Computed values

Within SOGGA11, ordered MgSe0.5Te0.5 (R-3m, rhombohedral) is found to have a static dielectric constant ε0 of 16.1.
When unstrained BeO (P63mc) is measured, the static permittivity is 6.5 (ceramic, at 1 MHz). Within SG4, wurtzite BeO (P63mc, hexagonal) (uniaxial ε_[1-100] = +2%, ε⊥ = 0) is found to have a static dielectric constant ε0 of 7.3.
ZnSnSeO6 (P312, trigonal) was studied in DFT-LDA (remark: doubtful), where its static dielectric constant ε0 equals 15.7.
K2Cd2OSe2 (C2/m, monoclinic) was studied in DFT (PBEsol) (remark: doubtful), where its static dielectric constant ε0 equals 12.8.
Within r2SCAN meta-GGA, ordered Na0.5Li0.5AgSrS2 (Cm, monoclinic) is found to have a static dielectric constant ε0 of 10.8.
Within r2SCAN meta-GGA, SrCaNCl (R-3m) is found to have a static dielectric constant ε0 of 13.1.
Within r2SCAN meta-GGA, Rb2HfCl6 (R-3, rhombohedral) is found to have a static dielectric constant ε0 of 7.1.
Within r2SCAN meta-GGA, GaSeS (Pmna) is found to have a static dielectric constant ε0 of 11.3.
Within DFT (PBEsol), ordered Si1.5Ge0.5N2O (P1, triclinic) is found to have a static dielectric constant ε0 of 6.6.
Within DFT (PBEsol), Al3P2As (C2/m, monoclinic) (remark: doubtful) is found to have a static dielectric constant ε0 of 14.1.
Within DFT (PBEsol), BaMgHfSe4 (P4/nbm) is found to have a static dielectric constant ε0 of 8.1.
CaIn2PbIBr5 (P1, triclinic) was studied in DFT (PBEsol), where its static dielectric constant ε0 equals 14.7.